{"formula": "Na3LiB4C4", "sg": "P-6m2", "xc": "PET-OMAD-S (machine-learned potential)", "atomic volume [Å^3/atom]": 9.1}